{"compound": "BiPt2Te3", "space_group": "P-3m1", "system": "neutral Te-on-Bi antisite defect, 36-atom cell", "method": "r2SCAN", "density of states within about 0.4 eV of the Fermi energy [states/eV per atom]": 0.374}
{"compound": "VCa6O8", "space_group": "Fm-3m", "system": "Y dopant on a Ca site, 1 in 12", "method": "OFR2", "remark": "doubtful: the average over energy may be far from the value at the Fermi level itself, and can even change the other way", "density of states within about 0.4 eV of the Fermi energy [states/eV per atom]": 0.167}
{"compound": "Zr5BN4", "space_group": "I4/m", "system": "Ta dopant on a Zr site (next to 1 B and 5 N), 1 in 15", "method": "r2SCAN+D3(BJ)-ATM", "density of states within about 0.4 eV of the Fermi energy [states/eV per atom]": 0.281}
{"compound": "PtTiSTe3", "space_group": "P3m1", "method": "r2SCAN", "density of states within about 0.4 eV of the Fermi energy [states/eV per atom]": 0.525, "spin polarisation near the Fermi level [%]": 28.78, "maximum local spin moment [μB]": 0.221}